Calculated properties

dried amorphous SiO2, with strained, exposed Si and 1.4 free OH per nm², surface O atom (bonded to Si, and to C of the adsorbate; 1.6 Å below the adsorbate-free surface's top heavy atom) beside reacted 3-hexyne (inserted into a surface Si-O bond), coverage 0.69 per nm² / PBEsol ΔSCF on r²SCAN+rVV10 geometries (remark: its lab check passed, but had no case like this; one small patch, and a learned potential made the glass; the surface is metastable, as it has a lower form; other products may be lower) / E_B(O 1s) (adsorbate-free surface E_vac = 0, calibrated to one experimental line): 538.23 eV / binding energy offset of the oxygen 1s photoemission peak from the substrate's own peak: 0.06 eV
melt-quenched amorphous InGaZnO4 (quench rate 270 K/ps), Ga atom (bonded to 4 O; 3.00 Å from the defect) at interstitial H (charge -1; as H on metal; nearest metals Zn at 1.6 Å, In at 2.1 Å, Ga at 2.3 Å, Ga at 2.9 Å and Ga at 3.0 Å) / HSE06 on r²SCAN geometries (remark: such values missed their lab check; a learned potential made the glass; usually not the lowest form at this charge) / ⁷¹Ga quadrupole coupling constant (C_Q): -22.2 MHz